DFT results

porous methylated silica glass (SiCOH) containing two CH3 groups per three Si (modeled by Si27C18O45H54), reaction Si-CH3 + H2 → Si-H + CH4 of one molecule with one Si-CH3 bond, lowest obtained in a survey of bonds of the same type by rev-vdW-DF2 on r2SCAN+rVV10 geometries (remark: the same calculation in r2SCAN+rVV10 missed its lab check on reaction energies; the glass is a bond-switching model) -> reaction energy (from the free gas and the empty glass, with the by-product removed to the gas, negative if favourable) -0.11 eV
[VO(OH)3](aq) + C6H6O2(aq) = [VO(C6H5O2)(OH)2](aq) + H2O, ligand, in any protonation state: catecholate by ωB97M-V/SMD//B3LYP-D4 with 12 explicit outer waters plus a DLPNO-CCSD(T) correction found without them (remark: not checked against measurements, and ωB97M-V/SMD's mean absolute error on binding constants is 1.8 log units; a large T1 diagnostic) -> log10 of the equilibrium constant at 25 °C 1.8
zincite (ZnO), substitutional molybdenum on the zinc site, +4 charge state, excluding phonon scattering by free carriers, isotropic average by r2SCAN + T-matrix and Boltzmann transport (remark: this method missed its lab check on dopants that give free carriers; the defect's scattering is probably a little low; the change in the bonds probably reaches beyond the atoms calculated; rough, as a distortion around the defect is nearly unstable) -> lattice thermal conductivity at 300 K (1e17 defects/cm³) 47.8 W/(m K), lattice thermal conductivity at 300 K (1e18 defects/cm³) 45.6 W/(m K), lattice thermal conductivity at 300 K (1e19 defects/cm³) 35.5 W/(m K), lattice thermal conductivity at 300 K (1e20 defects/cm³) 17.5 W/(m K), lattice thermal conductivity at 300 K (1e21 defects/cm³) 5.75 W/(m K)
InGaZnO4 in the amorphous state, Zn atom (with a share of the trapped electrons; neighbours O at 1.94, 1.96 and 2.09 Å; nearest metal In at 2.66 Å; 1.96 Å from the defect) at an O vacancy (charge 0; the missing O was bonded to 1 In, 2 Ga and 1 Zn; nearest metals In at 1.6 Å, Zn at 2.0 Å, Ga at 2.3 Å, Ga at 2.5 Å and Ga at 2.8 Å) by HSE06 on r2SCAN geometries (remark: such values missed their lab check; a learned potential made the glass) -> quadrupole coupling C_Q of ⁶⁷Zn 12.5 MHz, field-gradient asymmetry η 0.76
amorphous Al2O3 with 7.2 OH/nm², reaction [C6H5S]* + MoCl5 → Cl* + [C6H5S]MoCl4 at a full inhibitor layer of benzenethiol (bound by PhSH + OH* → C6H5S* + H2O; 2.7 per nm²), cell footprint 1.11 nm² by rev-vdW-DF2//r2SCAN+rVV10 (remark: not checked against measurements; in the adsorbed product the ligand only bridges to the surface; one patch of a glass that a learned potential made; the slab has a lower form) -> reaction energy (from the separated reactants to the adsorbed products) -1.49 eV
gas-phase reaction Ge(NEtMe)4 + H2O → Ge(NEtMe)3(OH) + HNEtMe by transition-state theory on PBE0-D3(BJ) (remark: not checked against measurements; the barrier from the reactants' complex may be much higher) -> log10 of the rate per molecule in s⁻¹ under 100 Pa of the co-reactant (200 °C) -5.6, log10 of the rate per molecule in s⁻¹ under 100 Pa of the co-reactant (300 °C) -4.2, log10 of the rate per molecule in s⁻¹ under 100 Pa of the co-reactant (400 °C) -3.2
gaseous LaH2(NH2)⁻, doublet, anion of: amidodihydridolanthanum by ωB97X-D3(BJ) -> La-H distance (center to ligand) 2.225 Å, La-N distance 2.320 Å, H-La-H angle 112 degrees, H-La-N angle 108 degrees
MoCl5 adsorbed on Mo(110) by rev-vdW-DF2 (remark: some starts fell apart, so it may be short-lived) -> zero-point energy change on adsorption 0.01 eV, net Bader charge on the adsorbate -1.92 e, work function change on adsorption (one adsorbate per 1.12 nm²) 0.49 eV, highest harmonic wavenumber of the adsorbate 342 cm-1
gaseous dicobalt hexacarbonyl tert-butylacetylene (CCTBA), C atom (bonded to O and Co; one of 6 alike), single molecule in vacuum by r2SCAN+rVV10 -> bond length C-O 1.14 Å, bond length C-Co 1.78 Å
FSG (SiOF) with 7 at.% F (modeled as Si36F8O68), reaction Si-O + H2 → Si-H + H-O of one molecule with one Si-O bond, one site picked for a low-lying product, d(Si–O) = 1.63 Å, ∠Si–O–Si = 123°, attacked Si bound to 4 O, leaving O to 2 Si by r2SCAN+rVV10 (remark: not checked against measurements; the glass is a bond-switching model) -> energy of the molecule beside the bond before it reacts (relative to the free gas and the empty glass) -0.03 eV
2H-MoS2, substitutional hydrogen on the sulfur site by HSE06 hybrid DFT (remark: this charge state isn't settled) -> distance from the H atom to its nearest neighbour, Mo (charge -2) 1.98 Å, displacement of the H atom from the lattice site (charge -2) 0.66 Å
an isolated pair of neutral Fe and Sr atoms, lowest electronic state found, the interaction energy over the bare nuclei's repulsion by scalar-relativistic r2SCAN (remark: not checked against measurements) -> screening function (0.6 Å apart) 0.0382, screening function (0.7 Å apart) 0.0260, screening function (0.8 Å apart) 0.0169, screening function (0.9 Å apart) 0.0110, screening function (1 Å apart) 0.00730, screening function (1.1 Å apart) 0.00491